Task: estimate the r2SCAN result for Mg5Al2 [Ibam].
Answer: net magnetic moment μ 0.0 μB per atom

Task: estimate the r2SCAN result for the (100) surface plane of spinel Ni<sub>2</sub>GeO<sub>4</sub> (remark: may be polar).
Answer: surface energy per unit area 1.5 J m⁻²